Computed values

compound	space group	case	functional	remark	result
Ni$_{3}$Si	Pm$\bar{3}$m	indium at the silicon position (InSi)	optB86b-vdW on r2SCAN geometries	not checked against measurements	In impurity formation energy, referenced to bulk In and bulk Si 1.93 eV
Ta$_{2}$Si	I4/mcm	freestanding 1.03 nm (100) film, 10 atomic layers, Si-terminated on both sides, T = 300 K, transport along [001], projected onto atomic spheres	DFT-r2SCAN	-	fraction of the ballistic conductance carried by layer 1 from the top (Si) 3.5 %; fraction of the ballistic conductance carried by layer 2 from the top (Ta) 16.1 %; fraction of the ballistic conductance carried by layer 3 from the top (Ta) 15.1 %; fraction of the ballistic conductance carried by layer 4 from the top (Si) 1.4 %; fraction of the ballistic conductance carried by layer 5 from the top (Ta) 13.9 %
α-Al$_{2}$O$_{3}$	R$\bar{3}$c	calcium-calcium pair (CaAl–CaAl), charge -1, spin 1/2, about C1 symmetry, nucleus: Al with 6 O at 1.85 to 1.98 Å, 2.76 Å from the atom with the most spin	r2SCAN on HSE06 geometries	the isotropic part lacks core polarization	a$_{iso}$(²⁷Al) -11.3 MHz; ²⁷Al anisotropic hyperfine constant b (A∥ = a + 2b) 0.65 MHz
SiH3(NMe2) adsorbed on AlN(0001), with OH on three in four of the top Al atoms and H2O on the rest	-	coverage 1.00 per nm², reacted: SiC2H10N (with H from the surface, unbound)	HSE06-D3//r2SCAN+rVV10	not checked against measurements; the slab has an unscreened polarization field; the surface is metastable, as it has a lower form; other products may be lower	reactive adsorption energy E$_{ads}$ vs. gas-phase adsorbate (more negative = stronger binding) -0.62 eV
NiSi	Pnma	freestanding 3 nm (010) film, 18 atomic layers thick, top surface covered by an ordered nitrogen overlayer at 3.5 atoms nm⁻², T = 300 K, current ∥ [100]	PBEsol on rescaled r2SCAN geometries	not checked against measurements	ballistic conductance per unit width at E − E$_{F}$ = -0.2 eV 18.8 G₀/nm; ballistic conductance per unit width at E − E$_{F}$ = -0.1 eV 19.0 G₀/nm; ballistic conductance per unit width at E − E$_{F}$ = +0.1 eV 21.5 G₀/nm; ballistic conductance per unit width at E − E$_{F}$ = +0.2 eV 22.5 G₀/nm
pristine (110) face of RuAl	-	ordered monolayer of the amine C18H39N (R-NH2 → RNH2*, R = octadecyl), areal density 3.99 nm⁻², 1-molecule supercell	rev-vdW-DF2	not checked against measurements; r2SCAN+rVV10's magnetism here may be an artefact	ΔE$_{rxn}$ per molecule (vs uncoated surface + gas, negative if favourable) -2.50 eV; grafting energy per unit area from the vapour onto the ungrafted surface (negative = favourable) -10.0 eV/nm²; work function Φ of the uncoated substrate 4.97 eV
a bilayer of α-In2Se3-type In2Te3 (fourfold side up) on α-In2Se3-type In2Te3 (fourfold side down) in AbBcA AbCcA stacking	-	sites lettered from the bottom, anions in capitals	r2SCAN+rVV10	not checked against measurements; a layer's own planes slip at some shifts, so it may keep its form only by symmetry	energy relative to the AbBcA BcAaB stacking 126.46 meV per unit cell; vdW gap d$_{vdW}$ (atomic plane to atomic plane) 4.196 Å
InAs	F$\bar{4}$3m	under uniaxial compression along [111], all other stress components relaxed	DFT-r2SCAN	past the first instability in r2SCAN	effective elastic modulus of the slowest sound wave at a compressive strain of 20% -5.6 GPa
polar Pca2₁ HfO$_{2}$ with cation-site fractions of 6.25% Sc and 3.12% Mo	-	zero stress, one Hf$_{29}$Sc$_{2}$MoO$_{64}$ special quasirandom structure (SQS)	r2SCAN+rVV10	not checked against measurements	tr(ε$_{∞}$)/3 4.87
adsorbed MoO$_{2}$ on the Si-terminated (110) surface of Mo$_{3}$Si at a preadsorbed Si coverage of 14.8 atoms nm⁻²	-	surface cell area 1.35 nm²	r2SCAN+rVV10//rev-vdW-DF2	the same calculation in rev-vdW-DF2 missed its lab check on clean surfaces; the surface itself rearranges; a ligand has nearly left the adsorbed molecule; the layer has a lower arrangement that the search missed	binding energy to the surface (negative if bound) -5.46 eV; E$_{ads}$ − E$_{ads}$(clean surface), positive if weaker 0.47 eV
the third intermediate in the aqueous cleavage of the Si-O bond of Si(OSiH3)2(O⁻)-OSiH3 (a cluster model of SiO2 in an alkali) by acid hydrolysis with H3O⁺	-	3 further explicit waters, etchant at 1 mol/L, associative path; at this point: adduct	B3LYP-D4/C-PCM	-	Si-O bond distance (bond to the leaving group) 2.020 Å
HCOOH* decomposition to CHOH* + O* over Rh(211) in the presence of coadsorbed ethylcyclopentadienyl (EtCp) at 1.7 nm⁻²	-	surface cell area 1.78 nm²	r2SCAN+rVV10//rev-vdW-DF2	not checked against measurements; the slab's lower magnetic state isn't used	ΔE$_{rxn}$ (species adsorbed separately) -0.37 eV
Ge (Fd-3m) substitutionally doped with 1.4×10²¹ cm⁻³ Be (3.12 at.%)	-	periodically repeated neutral dopants, lattice constants fixed at the undoped r2SCAN values, no SOC, L-point conduction band edge	LAK on r2SCAN geometries	not checked against measurements	calculated band gap E$_{g}$ of the undoped host 0.754 eV
interstitial H near the interface of amorphous Al2O3 on SnO(001)	-	5.3 Å into the SnO from interface 2, bonded to 1 O at charge +1, bonded to 2 Sn at charge -1, Fermi level at the VBM of SnO, against H2 molecules	HISS	one site in one model; not checked against measurements	formation energy (q = +1) 0.82 eV; formation energy (q = 0) 1.77 eV; formation energy (q = -1) 1.94 eV
amorphous In-Ga oxide (In:Ga = 1:2)	-	O atom (bonded to 1 In and 2 Ga; to 2 In and 1 Ga without the defect; 1.58 Å from the defect) at an O vacancy (charge +2; the missing O was bonded to 1 In and 3 Ga; nearest metals Ga at 1.8 Å, Ga at 2.3 Å, In at 2.8 Å, Ga at 3.2 Å and Ga at 3.5 Å)	HSE06 on r2SCAN geometries	such values missed their lab check; a learned potential made the glass	¹⁷O quadrupole coupling constant (C_Q) 6.67 MHz
diamond cubic Si	-	gold-bismuth pair (AuSi–BiSi), spin state with total moment 0 μB for defect charge 0 and 1 μB for defect charge -1	DFT-HSE06	the spin is unsure	total mass-weighted distortion ΔQ (0/-1) 2.36 amu^½ Å; largest atomic displacement between the 0 and -1 charge states 0.10 Å
hydroxylated α-cristobalite SiO$_{2}$(101) (single silanols, 4.9 OH/nm²)	-	C atom (in a molecule with no bond to the surface; bonded to 3 H and N) of intact adsorbed HNEtMe, adsorbed at an areal density of 0.61/nm²	r2SCAN ΔSCF on r2SCAN+rVV10 geometries	its lab check passed, but had no case like this; at best metastable, as a reacted form is lower	C 1s core ionization energy (relative to the vacuum level of the surface with no adsorbate, calibrated using one experimental peak) 291.68 eV
NbC	Fm$\bar{3}$m	rhodium at the niobium position (RhNb)	optB86b-vdW on r2SCAN geometries	not checked against measurements	Rh impurity formation energy, referenced to bulk Rh and bulk Nb 3.63 eV
NH$_{2}$/NH-terminated β-Si$_{3}$N$_{4}$(10$\bar{1}$0) (4.5 NH$_{2}$ nm⁻², 4.5 NH nm⁻²)	-	band of the Hf-Cl stretch of Cl bonded to Hf (mixed with the wag of NH2 bonded to Si; the higher in wavenumber of 2 such; 2 modes per cell) at the reacting site after the step N-H* + HfCl4 → N-HfCl3* + HCl, cell area 1.3 nm²	rev-vdW-DF2	such values missed their lab check in r2SCAN+rVV10; the product may have lower forms; less sure, as it couples to atoms that were held	harmonic freq. (intensity-weighted avg.) 374 1/cm
gaseous TeOBr2	-	name: dibromooxotellurium	binary-encounter-Bethe (BEB) theory on G0W0 levels//ωB97X-D3(BJ)	not checked against measurements	electron-impact total ionization cross section (TICS) at 100 eV 13.6 Å²; electron-impact total ionization cross section (TICS) at 200 eV 10.4 Å²; electron-impact total ionization cross section (TICS) at 500 eV 5.95 Å²; electron-impact total ionization cross section (TICS) at 1000 eV 3.56 Å²
yttrium on the boron site in freestanding monolayer h-BN	-	-	DFT-HSE06	the electrons may not be bound; the conduction band edge is a weakly bound state; such values missed their lab check	charge-state transition level (0/1-) under the CBM 0.92 eV
amorphous gallium-zinc oxide (1:1 Ga:Zn)	-	Ga atom (bonded to 4 O; 3.84 Å from the defect) at interstitial H (charge -1; as H on metal; nearest metals Zn at 1.6 Å, Zn at 1.8 Å, Ga at 2.9 Å, Zn at 3.2 Å and Zn at 3.3 Å)	DFT-r2SCAN	such values missed their lab check; a learned potential made the glass; usually not the lowest form at this charge	⁷¹Ga quadrupolar coupling constant C_Q -24.7 MHz; asymmetry η$_{Q}$ of the quadrupole coupling tensor 0.68
Ir(hfac)(CO)$_{2}$* → Ir(hfac)(CO)* + CO* on Ir(211) + 5.5 H/nm²	-	1.82 nm² cell, hfac: hexafluoroacetylacetonate	harmonic transition-state theory on optB88-vdW//rev-vdW-DF2	the same calculation in rev-vdW-DF2 missed its lab check on clean surfaces' barriers; may be too fast, as any rise to the separated fragments isn't counted	log10(k$_{f}$/s⁻¹) at 200 °C 12.5; log10(k$_{f}$/s⁻¹) at 300 °C 12.5; log10(k$_{f}$/s⁻¹) at 400 °C 12.6; log10 of the reactive uptake coefficient at 300 °C, excluding site blocking by the layer 0.0
polar orthorhombic (Pca21) ZrO2 with La on 6.25% of the cation sites and Ta on 6.25% of the cation sites	-	clamped to the polar phase's (001) plane at +2% biaxial strain, in its own lowest orientation, one quasi-random Zr28La2Ta2O64 cell	DFT-PBEsol	not checked against measurements	energy above the polar Pca2_1 film -9.2 meV per formula unit
the aqueous cleavage of the Si-C bond of SiF3-CH2CH2SiH3 (a cluster model of SiC or SiCO) by acid hydrolysis with H3O⁺	-	3 further explicit waters, etchant at 1 mol/L, associative path	ωB97M-V/C-PCM//B3LYP-D4	this method missed its lab check; probably too high, as the hydronium must stay beside the bond	Gibbs free energy barrier at 25 °C (largest rise from the reactants or any preceding minimum) 197.1 kJ/mol; lg(k/s⁻¹) per bond from Eyring theory at 25 °C and c(etchant) = 1 mol/L -21.7
uncharged aqueous species [Fe(H$_{3}$SiO$_{4}$)$_{2}$(H$_{2}$O)$_{4}$]	-	octahedral, quintet, ligand bound by 2 O, protonated at O ×6; ligand, in any protonation state: silicate	B3LYP-D4/C-PCM with no outer waters	-	length of the O–H bond to the most positive H atom 0.971 Å; ZPE 513.2 kJ/mol; coordination number of the Fe center 6
bulk crystalline Ti(C$_{5}$H4tBu)2Cl$_{2}$	-	molecular solid, SG P212121, 4 f.u./primitive cell	PBE0-D4//rev-vdW-DF2	the same calculation in rev-vdW-DF2 missed its lab check on differences between like compounds; melting and decomposition are ignored; this method overstates metal-organics' vapor pressures, on average over tenfold	log10(p$_{vap}$/Pa) at 25 °C -4.4; log10(p$_{vap}$/Pa) at 200 °C 3.3; log10(p$_{vap}$/Pa) at 250 °C 4.5; log10(p$_{vap}$/Pa) at 300 °C 5.5; sublimation point at 1 Torr 435 K
polar orthorhombic (Pca21) HfO2 with Mg on 3.12% of the cation sites, compensating vacancies on 1.56% of the O sites and uncompensated vacancies on 1.56% of the O sites	-	stress-free, one quasi-random Hf31MgO62 cell	DFT-PBEsol	not checked against measurements	VRH bulk modulus 211 GPa; modulus of rigidity (Hill average) 104 GPa
In-Ga-Zn oxide (amorphous, 1:4:1 metal atomic ratio)	-	O atom (bonded to 2 Ga and 1 Zn; 3.07 Å from the defect) at an O vacancy (charge 0; the missing O was bonded to 3 Ga; nearest metals Ga at 2.2 Å, Ga at 2.3 Å, Ga at 2.3 Å, Zn at 2.8 Å and Ga at 3.1 Å)	DFT-r2SCAN	such values missed their lab check; a learned potential made the glass; includes a lasting rearrangement of the glass	¹⁷O quadrupole coupling constant (C_Q) 4.97 MHz; asymmetry η$_{Q}$ of the quadrupole coupling tensor 0.70
cubic Y2O3	Ia-3	F on O's site next to F on O's site, charge -1, spin 1/2, about C1 symmetry, nucleus: F with 4 Y at 2.34 to 2.49 Å and 1 F at 2.49 Å, part of the defect, 2.34 Å from the atom with the most spin	r2SCAN on HSE06 geometries	-	N↑ − N↓ in the atom's Voronoi cell -0.001 electrons
Ti5Si3	P63/mcm	Sb migration by the vacancy mechanism, starting from Sb on Ti's site and a vacancy of Ti, whose lowest pair has Sb moved to Si's site	RPBE on r2SCAN geometries	not checked against measurements; an upper bound; activation energies built on it missed their lab check	diffusion barrier along [001] 2.16 eV; E$_{m}$ (3D), upper bound 2.95 eV; highest saddle-point energy for solute jumps, relative to the most stable solute–vacancy pair 0.56 eV
amorphous HfO$_{2}$ bearing 6.7 OH groups per square nanometer	-	C atom (in C4H10AlO; bonded to H, O and 2 C) of the adsorbed product of the step O-H* + AlMe2(OiPr) → O-AlMe(OiPr)* + CH4, adsorbed at an areal density of 0.84/nm²	r2SCAN+rVV10	one small patch, and a learned potential made the glass; the product may have lower forms	r(C-H) 1.10 Å; r(C-O) 1.44 Å; d(C–C) 1.52 Å; z coordinate relative to the highest non-hydrogen atom of the slab without adsorbate -0.2 Å